Calculations on the (001) surface of NaLiMgSnSe4 (I-4) with r2SCAN+rVV10 yield a surface formation energy of 0.58 J m⁻².

Calculations on Mg$_{8}$NbSb$_{3}$N$_{12}$ (P2, No. 3) with the study of doping limits (r2SCAN, against HSE06's band edges) yield an E$_{F}$ − E$_{V}$ at the p-type doping limit of 0.97 eV, an n-type doping limit below the conduction band minimum of 1.40 eV and a doping limit (lesser of n-type and p-type) of 0.97 eV.

With r2SCAN meta-GGA, we obtain for CuAlO$_{2}$ (copper(I) aluminate) (Pna2$_{1}$, No. 33) a magnetic moment per atom of 0.00 μ_B/atom.

With HSE06 hybrid DFT, we obtain for Ac$_{2}$MgGeO$_{6}$ (R$\bar{3}$, No. 148) a volume of 12.2 Å³/atom.

With r2SCAN meta-GGA, we obtain for Al$_{2}$Ge$_{3}$O$_{9}$ (P$\bar{1}$, No. 2) a magnetic moment per atom of 0.00 μ_B/atom.

Calculations on Mg$_{6}$V$_{2}$O$_{9}$ (P$\bar{3}$1m, No. 162) with r2SCAN+U yield a bulk modulus B of 164 GPa.

Calculations on a substitutional As impurity at the Se site in antifluorite potassium selenide (Fm$\bar{3}$m, No. 225) with r2SCAN meta-GGA yield a RT width of the acceptor PL band of 0.36 eV and a defect electron-phonon coupling strength (Huang-Rhys S) of 23.6.

Calculations on Cu$_{3}$Ga$_{2}$IrO$_{6}$ (P6$_{3}$/mcm, No. 193) with HSE06 hybrid DFT yield a theoretical band gap E$_{g}$ of 2.34 eV.